## an As dangling bond (backed by two Ga and one In) with O in place of the As near the interface of Al2O3 on In0.5Ga0.5As(110), 0.6 Å into the In0.5Ga0.5As from interface 1, the upper (110) face of In0.5Ga0.5As against Al2O3
TASK results
remark: one site in one model; shallow levels aren't counted
lowest-energy charge state over the entire In<sub>0.5</sub>Ga<sub>0.5</sub>As bandgap: 0.00 e